Simulation summary

Q: What does PBEsol give for ScGaN2 (P3m1) (on the lattice of InGaN2)?
A: The computed bandgap is 1.84 eV.

Q: What does HSEsol give for 1T-PdTe2?
A: The computed bandgap is 0.00 eV.
Experiment gives it a band gap of 0 eV (C6, a metal, no gap).

Q: What does PBEsol give for Hf2CoNi2Si4 (No. 44)?
A: The mean atomic volume is 15.0 A^3/atom.

Task: estimate the GLLB-SC result for ordered Ge1.5Si1.5N4 (No. 174) (+3% biaxial strain in the (0001) plane) (remark: doubtful).
Answer: harmonic mean of the directional hole effective masses 2.732 m_e